Calculated properties

r2SCAN+rVV10 predicts that Sr₆RhBi₂ (No. 189) has a NN Sr–Rh separation of 3.20 angstrom and a NN Sr–Bi separation of 3.42 angstrom. r2SCAN meta-GGA gives ZrZn₂ (No. 191) a closest Zn–Zn contact distance of 2.47 angstrom and a NN Zr–Zn separation of 2.95 angstrom. r2SCAN meta-GGA gives Ce₄TiO₄S₄ (No. 12) a NN Ti–O separation of 1.91 angstrom, a NN Ce–O separation of 2.30 angstrom, a NN Ti–S separation of 2.56 angstrom and a NN Ce–S separation of 2.99 angstrom. r2SCAN meta-GGA gives Y₂Co₃IrP₄ (No. 115) a NN Co–P separation of 2.21 angstrom, a NN Ir–P separation of 2.38 angstrom and a NN Y–P separation of 2.93 angstrom. r2SCAN+U gives RbFeP₂O₇ (rubidium iron diphosphate) (No. 14) a NN P–O separation of 1.50 angstrom, a NN Fe–O separation of 1.96 angstrom and a NN Rb–O separation of 2.86 angstrom. r2SCAN+rVV10 predicts that C₁₄H₁₂F₂N₂O₃ (No. 2) has a NN H–N separation of 1.02 angstrom, a NN C–H separation of 1.08 angstrom, a NN C–O separation of 1.22 angstrom, a NN C–F separation of 1.35 angstrom and a closest C–C contact distance of 1.38 angstrom. r2SCAN meta-GGA gives Ba₂Ir₃AuSn₄ (No. 115) a NN Ir–Sn separation of 2.66 angstrom, a NN Au–Sn separation of 2.74 angstrom and a NN Ba–Ir separation of 3.54 angstrom. r2SCAN meta-GGA gives LaTiTaGe₂ (No. 119) a NN Ta–Ge separation of 2.66 angstrom, a NN Ti–Ge separation of 2.66 angstrom and a NN La–Ge separation of 3.22 angstrom. r2SCAN meta-GGA predicts that CeGdO₂Te (No. 107) has a NN Gd–O separation of 2.29 angstrom, a NN Ce–O separation of 2.35 angstrom and a NN Gd–Te separation of 3.49 angstrom. r2SCAN+rVV10 gives Cs₂NaBi (No. 63) a NN Na–Bi separation of 3.07 angstrom and a closest Cs–Cs contact distance of 3.95 angstrom. r2SCAN+rVV10 gives Ba₂ZnSbP (No. 11) a NN Zn–P separation of 2.26 angstrom, a NN Zn–Sb separation of 2.70 angstrom and a NN Ba–P separation of 3.06 angstrom. r2SCAN meta-GGA gives ScAg₂Al (No. 194) a NN Ag–Al separation of 2.68 angstrom and a NN Sc–Ag separation of 2.89 angstrom. r2SCAN+rVV10 gives Y2AgAuSe4 (P-6m2) a NN Au–Se separation of 2.39 angstrom, a NN Ag–Se separation of 2.45 angstrom and a NN Y–Se separation of 2.84 angstrom. r2SCAN meta-GGA predicts that Sr2ZnGa5 (Cmcm) has a closest Ga–Ga contact distance of 2.51 angstrom, a NN Zn–Ga separation of 2.51 angstrom and a NN Sr–Ga separation of 3.28 angstrom. r2SCAN+rVV10 gives Rb₂CuMnSe₄ (No. 70) a NN Mn–Se separation of 2.28 angstrom, a NN Cu–Se separation of 2.39 angstrom and a NN Rb–Se separation of 3.48 angstrom. r2SCAN+rVV10 gives Ca₃PBr₃ (No. 11) a NN Ca–P separation of 2.79 angstrom and a NN Ca–Br separation of 2.88 angstrom. r2SCAN+rVV10 predicts that Tl₃Ce₃PaS₈ (No. 166) has a NN Pa–S separation of 2.74 angstrom, a NN Ce–S separation of 2.85 angstrom and a NN Tl–S separation of 3.24 angstrom. r2SCAN+rVV10 gives BaAg₂SiSe₂S₂ (No. 5) a NN Si–S separation of 2.12 angstrom, a NN Si–Se separation of 2.27 angstrom, a NN Ag–S separation of 2.58 angstrom and a NN Ba–S separation of 3.28 angstrom. r2SCAN meta-GGA predicts that SrMg₃TiN₄ (No. 88) has a NN Ti–N separation of 1.93 angstrom, a NN Mg–N separation of 2.04 angstrom and a NN Sr–N separation of 2.76 angstrom. r2SCAN meta-GGA predicts that Ru3Ga2Al (Cmmm) has a NN Ru–Ga separation of 2.57 angstrom and a NN Ru–Al separation of 2.59 angstrom. r2SCAN meta-GGA predicts that Zr₂NbGa₂ (No. 127) has a closest Ga–Ga contact distance of 2.52 angstrom, a NN Zr–Ga separation of 2.73 angstrom and a NN Nb–Ga separation of 2.83 angstrom. r2SCAN meta-GGA predicts that Ba2Cu2AsP (P-6m2) has a NN Cu–As separation of 2.46 angstrom, a NN Cu–P separation of 2.46 angstrom and a NN Ba–Cu separation of 3.35 angstrom. r2SCAN meta-GGA gives Fr₄AmO₅ (No. 5) a NN Am–O separation of 1.96 angstrom and a NN Fr–O separation of 2.96 angstrom. r2SCAN+U predicts that Ca3Ti2Si4O14 (C2/c) has a NN Si–O separation of 1.60 angstrom, a NN Ti–O separation of 1.91 angstrom and a NN Ca–O separation of 2.23 angstrom. r2SCAN meta-GGA gives UCo2 (Fd-3m) a closest Co–Co contact distance of 2.43 angstrom and a NN U–Co separation of 2.85 angstrom. r2SCAN meta-GGA predicts that Sc₅Mg₂Ni₂Cu (No. 127) has a NN Sc–Ni separation of 2.56 angstrom, a NN Sc–Cu separation of 2.83 angstrom and a NN Mg–Ni separation of 2.98 angstrom. r2SCAN+rVV10 gives RbAuPSe₂S (No. 12) a NN P–S separation of 1.98 angstrom, a NN P–Se separation of 2.24 angstrom, a NN Au–Se separation of 2.42 angstrom and a NN Rb–S separation of 3.38 angstrom. r2SCAN meta-GGA predicts that Ba₃Ag₄Zn₄ (No. 71) has a NN Ag–Zn separation of 2.65 angstrom, a closest Zn–Zn contact distance of 2.65 angstrom, a NN Ba–Ag separation of 3.51 angstrom and a NN Ba–Zn separation of 3.56 angstrom. r2SCAN meta-GGA gives ThNi (No. 62) a closest Ni–Ni contact distance of 2.71 angstrom and a NN Th–Ni separation of 2.88 angstrom. r2SCAN meta-GGA gives Sr₂BiF₂ (No. 139) a NN Sr–F separation of 2.47 angstrom and a NN Sr–Bi separation of 3.62 angstrom. r2SCAN+rVV10 gives Fr₅AgO₂Se (No. 123) a NN Ag–O separation of 2.01 angstrom, a NN Fr–O separation of 2.93 angstrom and a NN Fr–Se separation of 3.92 angstrom. r2SCAN meta-GGA predicts that MgRh₃B (No. 194) has a NN Rh–B separation of 2.07 angstrom and a NN Mg–Rh separation of 2.81 angstrom.